According to HSE06 hybrid DFT, cubic TaBeCsO₄ (space group #216) has a calculated smallest direct gap of 5.82 eV.

According to r2SCAN meta-GGA, tetragonal CrMo₂B₂ (space group #127) has a D_calc of 8.36 g/cc, an E_hull (compound itself excluded from the hull) of -8 meV per atom, a cohesive energy Ec of 5.85 eV per atom and a DOS at EF of 0.49 per eV per atom.

According to r2SCAN meta-GGA, MoTc2Ga2Ge4 (space group I4mm) has a formation enthalpy of -0.2 eV per atom.

According to HSE06 hybrid DFT, monoclinic Cu₂K₂GeS₄ (space group #13) has a formation enthalpy of -0.8 eV per atom.

At the r2SCAN+rVV10 level, BaPtTl2 (space group R-3m) shows a cell volume per atom of 29 Å^3/atom.

According to HSE06 hybrid DFT, tetragonal AlK₃F₆ (space group #87) has a formation enthalpy of -3.3 eV per atom. When AlK3F6 (tetragonal, I41/a) is measured, the formation enthalpy is -3326.3 kJ/mol (298 K).

According to PBE+U linear response, mean field, rhombohedral CrCuF₆ (space group #148) (transition: Curie) has a mean-field Curie temperature from linear-response theory of 525 K.

At the HSE06 hybrid DFT level, tetragonal MgRbP (space group #129) shows a calculated Eg of 2.4 eV.